Calculated properties

parallel bilayer of InSe in AbbA AbbA stacking, εxx = εyy = +2%, atomic planes listed from the bottom, A/B/C for anions and a/b/c for cations / rev-vdW-DF2 (remark: not checked against measurements; sensitive to the choice of valence shells) / energy difference ΔE from the AbbA BccB stacking order 99.86 meV per unit cell / interlayer distance between facing atomic planes 3.786 Å
a-Ga-Zn-O (cation ratio Ga:Zn = 1:1), O atom (bonded to 1 Ga and 3 Zn; to 1 Ga and 2 Zn without the defect; 3.38 Å from the defect) at an O vacancy (charge 0; the missing O was bonded to 1 Ga and 3 Zn; nearest metals Ga at 1.6 Å, Zn at 1.8 Å, Zn at 2.5 Å, Zn at 2.7 Å and Ga at 3.6 Å) / LAK on r2SCAN geometries (remark: such values missed their lab check; a learned potential made the glass) / electric quadrupole coupling constant C_Q of the O-17 nucleus 2.52 MHz
CsCl-type NiAl Σ9 (221)[1-10] symmetric tilt grain boundary with interstitial F, 1.35 at/nm² of solute / r²SCAN (remark: a lower structure may exist) / shortest F-Al contact 1.81 Å / Bader-analysis charge state of the fluorine solute (negative = electrons gained) -1.03 e / grain boundary expansion relative to the clean boundary, measured along the boundary normal 0.10 Å
Ti(CH3)2* → Ti(CH3)* + CH3* on TiSi2(021) (C49, Si-term., a < c < b) / harmonic transition-state theory on rev-vdW-DF2 (remark: this method missed its lab check on barriers; the path may not begin at the reactant's pose; DFT didn't follow the whole path) / lg(k_rev/s⁻¹) at 300 °C, site-normalised, unit coverages 6.4
In3Ir in P42/mnm, r²SCAN geometry / PBEsol / ρλ along the a axis at constant λ 55.9 ×10⁻¹⁶ Ω m² / ρλ along the c axis at constant λ 41.8 ×10⁻¹⁶ Ω m² / resistivity × mean free path (constant MFP, based on direction-averaged conductivity) 50.3 ×10⁻¹⁶ Ω m²
bare Cu(111), C atom (bonded to H and 2 C, and to Cu of the surface) of intact adsorbed hexafluoroacetylacetone (enol), coverage 1.14 per nm² / r2SCAN ΔSCF on r2SCAN+rVV10 geometries (remark: its lab check passed, but had no case like this) / EB(C 1s) (EF = 0, calibrated to one experimental line) 284.21 eV
the first transition state in the aqueous oxidation of the Si-H bond of Si(OH)F2-H by H2O2, 3 further explicit waters, etchant at 1 mol/L, multistep oxidation; at this point: Si-O forms and H transfer / B3LYP-D4/C-PCM / d(Si–H) for the bond to the leaving group 1.457 Å / abs(ν_imag) 111 cm-1 / r(Si–O, forming) 2.302 Å / ∠(incoming group···central atom–leaving group) 76 degrees
Ni(100) slab, initially bare, with S surface coverage of 8.3 atoms per square nanometre, reaction S(g) → S(surface), periodic surface cell, 0.96 nm² in area / RPBE//r2SCAN+rVV10 (remark: r2SCAN+rVV10 missed its lab check; its electronic state is in doubt) / coverage-averaged reaction energy, 0 → this coverage -4.84 eV
SiOₓ (amorphous, x = 1.5, cell formula Si44O66), reaction Si-O + H2O → Si-OH + H-O of one molecule with one Si-O bond, with the unreacted molecule near a typical 1.6 Å bond between the Si to be attacked (4 O neighbors) and the leaving O (2 Si neighbors, bond angle 156°) / r2SCAN+rVV10 (remark: the glass is a bond-switching model) / separation between the Si under attack and the departing O 1.63 Å / Si(attacked)–O(molecule) distance 2.04 Å / separation between the incoming molecule's O and the transferred H 0.98 Å / distance of the transferred hydrogen atom from the leaving oxygen atom 2.36 Å
AlN:O in the held-flat layered hexagonal structure, O on 6.25% of anion sites, compensating cation vacancies on 2.08% of cation sites, fully relaxed Al47N45O3 supercell / HSE06 on r2SCAN+rVV10 geometries (remark: not checked against measurements) / ΔEv relative to wurtzite (anion alignment) 0.21 eV / CBM relative to wurtzite CBM (aligned at the anions) 0.35 eV
amorphous InGaZnO4, O atom (neighbours Zn at 1.85 Å (which has 3 O), Zn at 1.97 Å (5 O), In at 2.09 Å (5 O); 2.97 Å from the defect) at an O vacancy (charge +2; the missing O was bonded to 2 In, 1 Ga and 1 Zn; nearest metals Zn at 2.5 Å, In at 2.5 Å, Ga at 2.7 Å, In at 2.8 Å and Zn at 3.1 Å), 1 eV broadening, energy scale calibrated to ZnO's measured peak / r2SCAN with a full core hole (remark: such values missed their lab check; a learned potential made the glass) / O K-edge absorption onset at a cross section of 0.25 Mb 531.54 eV / centroid energy of the O K-edge absorption spectrum between 528 and 548 eV 538.79 eV / O K-edge XAS peak position (1st of 3 peaks) 533.5 eV / O K-edge XAS peak position (peak 2 of 3) 536.9 eV / oxygen K-edge NEXAFS peak position (3rd peak out of 3) 543.0 eV
Ta(CH3O)3/Al3Ta(110) (Al-terminated) / rev-vdW-DF2 (remark: this method missed its lab check) / energy of formation from Ta(s), CH4(g), H2O(g) and H2(g) -0.31 eV
reaction N2* → 2 N* on Si-terminated HfSi(210) (axes b < c < a) / rev-vdW-DF2 / breaking N–N bond length in the transition state 1.82 Å / transition-state imaginary-mode wavenumber with immobile slab atoms, sign dropped 571 cm-1 / net adsorbate charge at the transition state from Bader analysis -2.60 e / ZPE correction to the forward barrier -0.06 eV
Mo(110)-(2×1) with 0.5 ML of O in threefold hollow sites, surface O atom (bonded to 3 Mo, and to Hf of the adsorbate; 0.1 Å above the adsorbate-free surface's top heavy atom; one of 2 alike) beside intact adsorbed HfCl4, θ = 0.89 nm⁻² / PBEsol ΔSCF on r2SCAN+rVV10 geometries (remark: its lab check passed, but had no case like this; at best metastable, as a reacted form is lower) / EB(O 1s) (EF = 0, calibrated to one experimental line) 530.98 eV
rutile TiO2 with 2 Ti replaced by Y and 1 oxygen vacancy in a supercell of 8 formula units, lowest-energy configuration found, (110) film epitaxially strained to IrO2, space group P1, axes of the ideal rutile cell with a ≤ b / LDA (remark: not checked against measurements; the rutile cell is partly reconstructed; functionals disagree on how polar it is; for one orientation of the dopants; undoped rutile TiO2 comes out much too soft; includes local shifts around the defects) / average polar shift of Ti in the a direction 0.036 Å / mean polar off-centring of titanium along the b axis 0.003 Å / mean polar off-centring of titanium along the c axis 0.074 Å
O interstitial defect near the interface between SiO2 and the underlying Si3N4, site in a-SiO2 at 5.5 Å from interface no. 1, coordinated by 2 Si in the 0 state and by 2 Si in the -2 state / r²SCAN (remark: one site in one model; the defect moves or rebonds away from this site; not converged with the cell's size; its depth differs with its charge; the same calculation in HSE06 missed its lab check) / effective correlation energy U for defect charge q = -1 0.02 eV